Calculated properties

1. SrTa2V2O11 [Cm], Nb replacing Ta (site 2 of 2), 1 in 4: r2SCAN length of lattice vector a 9.528 angstrom, b-axis lattice constant 5.549 angstrom, unit cell dimension c 9.512 angstrom, average nearest-neighbor distance at the 6-coordinate dopant site 1.981 angstrom, atomic volume change ΔΩ/Ω0 0.004 %
2. HfNb2Sn [P21/m], (010) face, 5.4 Å film: r2SCAN+D3(BJ)+SOC DOS within ~0.2 eV of EF 1.093 states/eV per atom